YInP2 (space group P3m1) by r2SCAN+rVV10 → net magnetic moment μ 0.00 μ_B/atom
potassium tantalum selenide K$_{4}$Ta$_{2}$Se$_{9}$ (space group P2$_{1}$/c) by r2SCAN meta-GGA → calculated density 4.15 g/cm3, energy above the convex hull of competing phases 30 meV atom⁻¹, cohesive energy 3.87 eV/atom
ZnSc4Hf(AsO4)6 (space group Imm2) by r2SCAN meta-GGA → average volume per atom 11.5 Å³/atom
scandium nickel boride ScNiB$_{4}$ (space group Pbam), interstitial H atom (H$_{\mathrm{i}}$) by r2SCAN meta-GGA → binding energy of a single interstitial H atom -1.11 eV, relaxation volume of one H interstitial 2.2 Å³, change in total cell magnetisation on addition of one hydrogen atom 0.00 μB
lanthanum indium gallium nitride LaIn$_{7}$Ga$_{16}$N$_{24}$ (space group Pm), (010) surface by r2SCAN meta-GGA → E$_{surf}$ 1.48 J/m^2
TlAgCd2S4 (space group P2221) by HSE06 hybrid DFT → calculated band-gap energy 1.04 eV
Y$_{4}$MgGeSi$_{2}$ (space group I4/mcm) by r2SCAN meta-GGA (remark: the magnetic order is undecided) → largest atom-resolved magnetic moment 0.05 μB, net magnetization 0.04 T, magnitude of the spin polarisation of the Fermi-level density of states 14 %, energy change from FM to the most stable non-FM ordering 3 meV per magnetic atom
CsRuIrGeAs (space group Imm2) by r2SCAN meta-GGA → ΔE$_{f}$ -0.39 eV/atom
W$_{8}$Sb$_{16}$O$_{47}$S (space group P1) by r2SCANh → calculated band-gap energy 2.16 eV
Fe2MnSn (space group P4/mmm) by r2SCAN meta-GGA → average volume per atom 14.5 Å³/atom
potassium lead vanadium oxide KPb$_{4}$V$_{3}$O$_{12}$ (space group P-3), (10-11) surface by r2SCAN meta-GGA → E$_{surf}$ 0.39 J/m^2
NaLaBe4N4 (space group I422) by HSE06 hybrid DFT → ΔE$_{f}$ -1.03 eV/atom
La9O9(O3)(O2)4 (space group Cm) by r2SCAN meta-GGA → average volume per atom 15.5 Å³/atom
ZnGe$_{2}$I$_{6}$ (space group Pm) by HSE06 hybrid DFT → calculated band-gap energy 2.71 eV
TlAsO2 (space group P21/c) by r2SCAN+rVV10 → average volume per atom 17.9 Å³/atom
LiCuSnS3 (space group Cc) by r2SCAN meta-GGA → average volume per atom 21.0 Å³/atom